Q: What does r²SCAN give for PdCuZnAl [P4mm, #99]?
A: The K0 is 148 GPa.

Task: estimate the r²SCAN+rVV10 result for MnGeON [P4/nmm, #129].
Answer: K0 56 GPa